1. HoTaO4 [P2/c, no. 13]: r2SCAN crystallographic density Dx 9.40 g/cm³, E_compound − E_competing phases -69 meV atom⁻¹
2. BaHgS2 [Pmc21, no. 26]: r2SCAN magnetization M 0.00 Bohr magnetons per atom